First-principles data

Compound & Symmetry & System & Theory & Remark & ⁴⁷Ti quadrupolar coupling constant [MHz] \\
\hline
rutile TiO2 & P42/mnm & vacancy of O, charge 0, spin 1, about C1 symmetry, nucleus: Ti with 6 O at 1.98 to 2.05 Å, 5.45 Å from the atom with the most spin & DD-PBE0 on HSE06 geometries & not checked against measurements & 25.8 \\